## antimony-doped R3m InGaZnO4 with a dopant concentration of 3.1×10²¹ cm⁻³ (25% of the gallium sites), crystal with separate Ga and Zn layers, neutral dopants in a periodic supercell, undoped r2SCAN lattice parameters, Cs site symmetry, without SOC
LAK on r2SCAN geometries results
remark: not checked against measurements
cell volume times rms matrix element of the dopant potential between conduction states separated by 1.12 Å⁻¹ and lying 2.69 eV from the band edge: 68 eV Å³

## amorphous indium gallium zinc oxide with an atomic ratio of In:Ga:Zn = 4:1:1, Zn atom (neighbours O at 1.87, 1.94, 1.98 and 2.01 Å; nearest metal In at 3.05 Å; 2.19 Å from the defect) at an O vacancy (charge +2; the missing O was bonded to 2 In, 1 Ga and 1 Zn; nearest metals Zn at 2.2 Å, Ga at 2.3 Å, In at 2.5 Å, In at 2.5 Å and Ga at 3.2 Å)
r2SCAN ΔSCF results
remark: not checked against measurements; a learned potential made the glass; includes a lasting rearrangement of the glass; without the cell's charged background, about 0.2 eV higher per unit of positive charge
Zn 2p core-level binding energy shift relative to the Zn average in the defect-free film: -0.08 eV